Calculated properties

formula, space group, system, functional, remark, result
FePt3, "P6_3/mmc, no. 194", "(0001) facet, 8.9 Å slab", PBEsol+DMFT, -, largest lasting moment of a d shell in the paramagnet 3.033 μB; largest instantaneous moment of a d shell 3.156 μB
BaCuAs, "P6_3/mmc, no. 194", "neutral antisite arsenic on the copper sublattice, supercell size: 24 atoms", r²SCAN, -, mean outward shift of the defect site's first shell of neighbours 0.239 Å; largest shift of a host atom 0.239 Å
UCoO4, "Imma, no. 74", "iron substituting for cobalt, substitution level 1/4", r²SCAN, "doubtful: the moment doesn't fit the electron count, so bands are partly filled on this k-mesh", net spin moment of the cell 13.26 μB; largest spin moment on one atom 3.473 μB
Ca2MgO3, P-3m1, "As substituting for O (next to 3 Ca and 3 Mg), 1 in 12", LDA, doubtful: it includes the strain energy of another functional's geometry, substitution energy 8.47 eV
Zr2TaSe4STe, "Cm, no. 8", -, HSE06+D3(BJ), -, energy of formation -1.26 eV per atom
BaZnAlSi2, I-4m2, "Co substituting for Si, 10% Co", r²SCAN, -, lattice constant a 4.468 Å; lattice constant c 10.37 Å; mean distance from the doped site to its 5 nearest neighbours 2.382 Å; change in volume per atom -1.092 %
Sr2TiAlO6, "Fm-3m, no. 225", "neutral oxygen monovacancy, supercell size: 40 atoms", AM05, -, density of states within about 0.4 eV of the Fermi level 0.333 states/eV per atom
CaBi2ZrO6, R3, "neutral O vacancy (2-fold site), 30-atom cell, from the pure elements", r²SCAN, -, defect formation energy 4.74 eV
TiMnRh2, P4/mmm, "(110) surface, 4.3 Å film", HSE06, -, net moment 1.13 μB per atom
ScPtAgZn, "F-43m, no. 216", -, MACE-MPA-0 (machine-learned potential), -, lowest optical phonon at the zone centre (negative if imaginary) 72.56 cm⁻¹
RbAu2PSe4, I222, "(010) surface, 12.0 Å film", HSE06, -, electron affinity 3.21 eV
V2S, "P4/nmm, no. 129", "freestanding sheet, 1 layer thick", rVV10, -, density of states within about 0.2 eV of the Fermi level 0.851 states/eV per atom
Zn2GeSi2O8, "C2/m, no. 12", "neutral antisite silicon on the zinc sublattice, supercell size: 39 atoms", HSE06, -, mean outward shift of the defect site's first shell of neighbours 0.060 Å; largest shift of a host atom 0.340 Å
Cu2Ni3Ge2, "R-3m, no. 166", "neutral carbon interstitial, supercell size: 28 atoms", LDA, -, density of states within about 0.4 eV of the Fermi level 0.438 states/eV per atom
HgZnTe2, "P1, no. 1", -, PBEsol, -, calculated gap between filled and empty levels 0.051 eV
V4Al5, I4/mmm, "(001) surface, 7.1 Å film", r²SCAN, -, calculated band gap 0.00 eV
BaAu2Si, "I4_1/amd, no. 141", "(110) facet, 9.4 Å slab", LAK, doubtful: it includes the strain energy of another functional's geometry, surface energy 0.35 J/m²
Pd5ZnP, "P4/mmm, no. 123", "sulfur substituting for phosphorus, substitution level 1/4", PET-OMat-S (machine-learned potential), -, substitution energy 1.30 eV
AgRhGeS4, "Imma, no. 74", "arsenic substituting for sulfur (next to 1 Ag, 1 Ge and 2 Rh), substitution level 1/16", r²SCAN, "doubtful: the moment doesn't fit the electron count, so bands are partly filled on this k-mesh", net spin moment of the cell 0.554 μB; largest spin moment on one atom 0.098 μB
Rh3NiZn4, "P4/mmm, no. 123", "silver substituting for rhodium (8-fold site), substitution level 1/12", r²SCAN, -, substitution energy 0.26 eV
chalcopyrite AgInS2, "I-42d, no. 122", "lead substituting for indium, substitution level 1/8", vdW-DF3-opt1, doubtful: it includes the strain energy of another functional's geometry, substitution energy 1.28 eV
BaMgPF, P4/nmm, -, HSE06, -, calculated band gap 2.46 eV
Sc6SnSe5, "C2/m, no. 12", "neutral antisite tin on the selenium sublattice (site 1 of 3), 36-site supercell, all Δμ = 0 relative to the elemental phases", PBEsol, -, defect formation energy 2.09 eV
CaMg3Cu3, "P6_3/m, no. 176", "(0001) facet, 6.3 Å slab", SG4, -, work function 3.56 eV